Q: What does r²SCAN give for trigonal Sc3In2GaN6 (space group P-3m1)?
A: The hole mass (harmonic mean over directions) is 0.636 m_e.

Q: What does GGA-PBEsol give for trigonal FrAg3S2 (space group P-3m1)?
A: The calculated smallest direct gap is 2.163 eV.